DFT results

With DFT-PBEsol, we obtain for a Zn_In center in tetragonal InAl4P2As3 in I-4m2 (1 out of 5) (remark: doubtful: the moment doesn't fit the electron count, so bands are partly filled on this k-mesh) a net spin magnetisation per cell of 0.546 μB and a maximum atom-resolved spin moment of 0.032 μB. Calculations on tetragonal ordered Mg0.5Zn0.5Sc in P4mm with PET-OMAD-S (machine-learned potential) yield a formation energy per atom of -0.13 eV/atom. Calculations on In3Ga4AlSb8 in Pm with hybrid DFT (HSE06) yield a calculated largest eigenvalue gap in the neighborhood of the Fermi level of 0.461 eV and a calculated E_gap (HOMO-LUMO) of 0.461 eV. Calculations on a Ti_Zr center (13-fold site) in monoclinic Fe2Zr3Si4 (iron zirconium silicide) in C2/m (1 out of 9) with SOGGA yield an energy of substitution of 0.36 eV. With optPBE-vdW, we obtain for an In_Si center in tetragonal ZrNi2Si2 (zirconium nickel silicide) in I4/mmm (1 out of 10) an energy of substitution of 2.30 eV. Calculations on a S_As center (site 6 of 8) in monoclinic In3GaAl4As8 (indium gallium aluminum arsenide) in Pm (1 out of 16) with hybrid DFT (HSE06) yield a calculated largest eigenvalue gap in the neighborhood of the Fermi level of 1.256 eV and a calculated E_gap (HOMO-LUMO) of 0.000 eV. With HSE03, we obtain for hexagonal Pd6Ge2As (10-10) in P-62m (t_film = 5.9 Å) a calculated band gap of 0.00 eV. With hybrid DFT (HSE06), we obtain for a (100) slab of tetragonal MgCdZn2O4 (magnesium cadmium zinc oxide) in I-4m2 (t_film = 6.6 Å) a calculated band gap of 1.99 eV. With DFT-PBEsol, we obtain for a W_Pd center in B2 PdAl (1 out of 16) (remark: doubtful) an energy of substitution of 2.33 eV. With r²SCAN+rVV10, we obtain for a (110) slab of orthorhombic Cs2Ni3S4 (cesium nickel sulfide) in Fmmm (t_film = 10.1 Å) an EA of 3.54 eV. With DFT (r2SCAN), we obtain for rhombohedral IrNi3GeSi3 in R3 a cell parameter a of 6.464 Å, a c lattice constant of 8.012 Å, a calculated density of 9.025 g/cm3, an avg. NN distance rNN of 2.392 Å and an average distance between Ir and its 13 nearest neighbours of 2.654 Å. With PET-OMat-S (machine-learned potential), we obtain for a Hf_Nb center in tetragonal ordered Ta0.75Nb0.25Mo in P4/mmm (1 out of 4) an energy of substitution of 0.20 eV.